Computed values

CaAuInAl [#36] | r2SCAN meta-GGA | formation energy per atom: -0.62 eV atom⁻¹